Computed values

* Mo2S2SeTe, 2D slab, isotropic in-plane strain of +1.6%: r2SCAN meta-GGA hole mass (harmonic mean over directions) 2.816 m_e, energy relative to the unstrained cell 6.620 meV/atom, mean in-plane stress, positive in tension 2.173 N/m
* Pb2HgZn2Te5 (lead mercury zinc telluride) in R3m, #160: DFT-LDA hole mass (harmonic mean over directions) 0.492 m_e
* Al7P6Sb in Cm, #8, +1.5% strain along the [010] axis, no transverse cell relaxation: r2SCAN meta-GGA hole mass (harmonic mean over directions) 0.370 m_e, energy relative to the unstrained cell 2.338 meV/atom, uniaxial stress, positive in tension 2.304 GPa
* Cs2MoOBr5 in I4mm: r2SCAN meta-GGA hole mass (harmonic mean over directions) 2.420 m_e, largest spin moment on one atom 0.880 μB
* AgCNSe in Pnnm, #58, (010) plane strained biaxially by -2.4%: r2SCAN meta-GGA hole mass (harmonic mean over directions) 0.749 m_e, energy relative to the unstrained cell 3.038 meV/atom, mean in-plane stress, positive in tension -0.827 GPa
* Lu2Sc3GaN6 in Pm: r2SCAN meta-GGA hole mass (harmonic mean over directions) 0.378 m_e
* C2H8N4O3 in P2_1/c, #14, under an applied pressure of 0.5 GPa: optB86b-vdW (remark: doubtful) hole mass (harmonic mean over directions) 3.983 m_e
* chalcopyrite ZnSiP2, (001) plane strained biaxially by -0.8%: GGA-PBEsol hole mass (harmonic mean over directions) 0.288 m_e, energy relative to the unstrained cell 1.148 meV/atom, mean in-plane stress, positive in tension -1.174 GPa; vs observed: unstrained ZnSiP2 (I-42d): hole mass = 0.4 m_e (300 K, Hall effect)